{"formula": "ordered W₀.₅Mo₀.₅O₃", "sg": "Cmm2, no. 35", "case": "+1.5% [010] uniaxial strain", "xc": "PBEsol", "calculated band gap [eV]": 1.20}